Computed values

Compound, Case, Method, Remark, Binding energy E_b of the hafnium 4f7/2 level with respect to the vacuum level of the surface without adsorbates (calibrated to one measured line) [eV]
fluorinated monoclinic HfO2(-111) surface (18.3 F/nm²), "surface Hf atom (bonded to 3 O and 4 F, and to N of the adsorbate; 2.2 Å below the adsorbate-free surface's top heavy atom) beside intact adsorbed N2H4, θ = 0.76 nm⁻²", HSE06 ΔSCF on r2SCAN+rVV10 geometries, "its lab check passed, but had no case like this; the surface is metastable, as it has a lower form; its calibration, in a metal, may not carry over; a bond of the surface opens; less sure for a transition metal in a compound", 24.81